First-principles data

Q: What does r2SCAN+rVV10 give for the (101) In3CuAs2Se2 surface in P-4m2 (As-terminated, with In and As beneath)?
A: The WF is 5.7 eV.

Q: What does r2SCAN with HSE06 band edges give for samarium-site thulium (TmSm) in Ti2Sm2O5S2 in I4/mmm?
A: The number of unpaired electrons outside 4f shells in charge state +1 is 1 and the number of unpaired electrons outside 4f shells in charge state 0 is 0.00.

Q: What does DFT-r2SCAN give for the (10-11) surface of Mo6Co7 in R-3m (ending in Mo over Co)?
A: The azimuthally averaged tensile surface stress is 1.8 N/m.

Task: estimate the DFT-HSE06 result for the (001) Al2Cu2SeS3 surface in C2 (Cu-terminated, with Se beneath, from the bulk band edges).
Answer: ionization potential (IP) 6.0 eV